Ge4RuZn (space group I4/mcm, no. 140) / r2SCAN / heat of formation: -0.05 eV atom⁻¹
Sc2Zn2Al (space group Immm) / r2SCAN / heat of formation: -0.37 eV atom⁻¹
F6HHgPb (space group P1, no. 1) / r2SCAN / heat of formation: -1.85 eV atom⁻¹
As4Hf2Pd4Zr (space group Pm, no. 6) / r2SCAN / heat of formation: -0.88 eV atom⁻¹
O4PdZn2 (space group P4122, no. 91) / r2SCAN / heat of formation: -1.18 eV atom⁻¹
BiCoF6Tl (space group P3, no. 143) / r2SCAN+U / heat of formation: -2.33 eV atom⁻¹
SrAu2Al3 (space group C2/m) / r2SCAN / heat of formation: -0.61 eV atom⁻¹
CoNi2Se4 (space group Imma, no. 74) / r2SCAN / heat of formation: -0.38 eV atom⁻¹
NbNiZn (space group Pmma, no. 51) / r2SCAN / heat of formation: -0.20 eV atom⁻¹
Y3MgCo2 (space group P4/mmm) / r2SCAN / heat of formation: -0.13 eV atom⁻¹
BaMgFeF7 (space group P21/c) / r2SCAN+U / heat of formation: -3.50 eV atom⁻¹
Cs3FO4Te (space group P-43m, no. 215) / r2SCAN+rVV10 / heat of formation: -1.86 eV atom⁻¹
C6H18I6N2Pb (space group P21/c, no. 14) / r2SCAN+rVV10 / heat of formation: -0.28 eV atom⁻¹
N2PdRhSr2 (space group Pmmm, no. 47) / r2SCAN / heat of formation: -0.63 eV atom⁻¹
AgBr4CuLi2 (space group Pmn21, no. 31) / r2SCAN+rVV10 / heat of formation: -1.02 eV atom⁻¹
BBa2GePt6 (space group R-3m, no. 166) / r2SCAN / heat of formation: -0.72 eV atom⁻¹
SrRuRhSb2 (space group I-4m2) / r2SCAN / heat of formation: -0.62 eV atom⁻¹
GaLa2Pt6 (space group C2/m, no. 12) / r2SCAN / heat of formation: -1.04 eV atom⁻¹
AuCu5 (space group Cmmm, no. 65) / r2SCAN / heat of formation: -0.02 eV atom⁻¹
CuIn2Ga8 (space group P4/mmm) / r2SCAN / heat of formation: 0.06 eV atom⁻¹
AgSiSr (space group P-6m2, no. 187) / r2SCAN / heat of formation: -0.35 eV atom⁻¹
FeKSe3Ti (space group P21/m, no. 11) / r2SCAN / heat of formation: -1.13 eV atom⁻¹
LaBiTe (space group P4/nmm) / r2SCAN+rVV10 / heat of formation: -1.43 eV atom⁻¹
VWO4 (space group Pbcn) / r2SCAN+U / heat of formation: -2.28 eV atom⁻¹